[r²SCAN] TaMoN (space group P4/nmm), (001) surface, slab: large: r2SCAN-calculated adsorption energy E_ads for NH3 = -0.93 eV
[r²SCAN+U+rVV10] MnTiSe4 (space group P2/m): density = 5.26 g cm⁻³, decomposition energy (negative if stable) = 75 meV atom⁻¹, DOS at E_F = 0.40 per eV per atom